CuGaGeTe4 (I-4, no. 82) | r2SCAN+rVV10 | specific heat at constant volume at 298 K 0.234 J/(g K)
LuTiO3Cl (C2/m, no. 12) | r2SCAN meta-GGA | specific heat at constant volume at 298 K 0.387 J/(g K)
Rb3BS3 (P21/c, no. 14) | r2SCAN+rVV10 | specific heat at constant volume at 298 K 0.422 J/(g K)
ZnNiTiO4 (Imma, no. 74) | r2SCAN+U | specific heat at constant volume at 298 K 0.567 J/(g K)
La2(SeO4)3 (R-3c, no. 167) | r2SCAN meta-GGA | specific heat at constant volume at 298 K 0.447 J/(g K)
Ca2ZnN2 (I4/mmm, no. 139) | r2SCAN meta-GGA | specific heat at constant volume at 298 K 0.596 J/(g K)
AlVMoO7 (Pnma, no. 62) | r2SCAN meta-GGA | specific heat at constant volume at 298 K 0.608 J/(g K)
verneite (Na2Ca3Al2F14) | r2SCAN meta-GGA | specific heat at constant volume at 298 K 0.887 J/(g K)
In2CrF5 (P-1) | r2SCAN+U+rVV10 | specific heat at constant volume at 298 K 0.465 J/(g K)
LiCaAlN2 (P21/c, no. 14) | r2SCAN meta-GGA | specific heat at constant volume at 298 K 0.868 J/(g K)
Ca3(BH4)3(BO3) (Cmc21, no. 36) | r2SCAN meta-GGA | specific heat at constant volume at 298 K 1.18 J/(g K)
KEu2I5 (P21/c, no. 14) | r2SCAN+rVV10 | specific heat at constant volume at 298 K 0.202 J/(g K)
RbTbSe2 (R-3m) | r2SCAN+rVV10 | specific heat at constant volume at 298 K 0.241 J/(g K)
YScO2Se (P21/m) | r2SCAN meta-GGA | specific heat at constant volume at 298 K 0.421 J/(g K)
Sr2(CN2)F2 (P-3m1, no. 164) | r2SCAN meta-GGA | specific heat at constant volume at 298 K 0.543 J/(g K)
Na2Te (Fm-3m) | r2SCAN+rVV10 | specific heat at constant volume at 298 K 0.417 J/(g K)
Ca2BiF (P21/c, no. 14) | r2SCAN+rVV10 | specific heat at constant volume at 298 K 0.301 J/(g K)
Ba2YCu5S6 (C2/m, no. 12) | r2SCAN meta-GGA | specific heat at constant volume at 298 K 0.374 J/(g K)
BaTi2O5 (C2, no. 5) | r2SCAN meta-GGA | specific heat at constant volume at 298 K 0.490 J/(g K)
C2H6N4O4PRb (Fdd2, no. 43) | r2SCAN+rVV10 | specific heat at constant volume at 298 K 0.782 J/(g K)
MgZnTe2 (R3m, no. 160) | r2SCAN+rVV10 | specific heat at constant volume at 298 K 0.275 J/(g K)
SnO(SO4) (C2/c, no. 15) | r2SCAN meta-GGA | specific heat at constant volume at 298 K 0.494 J/(g K)
KPr(SeO4)2 (P21/c) | r2SCAN meta-GGA | specific heat at constant volume at 298 K 0.480 J/(g K)
Ca3SF3 (R-3, no. 148) | r2SCAN meta-GGA | specific heat at constant volume at 298 K 0.753 J/(g K)
Sc2V3O8 (P-1, no. 2) | r2SCAN+U | specific heat at constant volume at 298 K 0.651 J/(g K)
Ba2GeO4 (P21/c, no. 14) | r2SCAN meta-GGA | specific heat at constant volume at 298 K 0.348 J/(g K)
KNa2P3O9 (P-1) | r2SCAN meta-GGA | specific heat at constant volume at 298 K 0.787 J/(g K)
NaLaCoWO6 (P21, no. 4) | r2SCAN+U | specific heat at constant volume at 298 K 0.397 J/(g K)
La2Be2GeO7 (P-421m, no. 113) | r2SCAN meta-GGA | specific heat at constant volume at 298 K 0.441 J/(g K)
KGd2CuS4 (Cmcm, no. 63) | r2SCAN meta-GGA | specific heat at constant volume at 298 K 0.342 J/(g K)
MgHgO2 (C2/c) | r2SCAN meta-GGA | specific heat at constant volume at 298 K 0.315 J/(g K)
Al7BN8 (Cm, no. 8) | r2SCAN meta-GGA | specific heat at constant volume at 298 K 0.744 J/(g K)